BiSbTe2Se in R3m by HSE06@PBE → calculated smallest direct gap 0.470 eV
A-type yttrium(III) oxide in P-3m1 by HSE06@PBE → calculated band gap 5.91 eV [measured: Y2O3 (cubic, Ia-3): band gap 5.6 eV]